Mn3Fe3Ge2 in Amm2 was studied in DFT (PBE), where its density of states within about 0.4 eV of the Fermi level equals 0.893 states/eV per atom, its spin polarisation near the Fermi level equals 9.45 % and its largest spin moment on one atom equals 1.910 μB.

Within r2SCAN meta-GGA, the (010) surface of ScTaO4 in C2/c (16.2 Å film) is found to have an electron affinity of 2.9 eV.

Within DFT (PBE), a (11-20) slab of ordered Ta0.5Nb0.5C in P-6m2 (7.6 Å thin film) is found to have a work function of 3.9 eV.

A neutral Pt self-interstitial (Pt_i) in Pt in R-3m (biaxial ε∥ = +2.4% on (111), 27 atoms/cell) was studied in DFT-LDA, where its density of states within about 0.4 eV of the Fermi level equals 1.346 states/eV per atom.

A two-dimensional (2D) nanosheet of gamma-GaSe in R3m (number of layers: 1) was studied in HSE06@PBE, where its electron affinity equals 3.5 eV. When GaSe (phase not stated) is measured, the electron affinity is 3.35 eV.

Within DFT (PBEsol), a two-dimensional (2D) nanosheet of ordered GaSe0.625S0.375 (remark: doubtful) is found to have an ionization energy of 6.0 eV.

Within DFT (PBE), Mg5ZnO6 in C2/m is found to have a shortest distance between two atoms of 2.105 Å.

The (010) surface of TaW in Cmmm (13.9 Å film) was studied in DFT (PBE), where its density of states within about 0.2 eV of the Fermi level equals 0.848 states/eV per atom.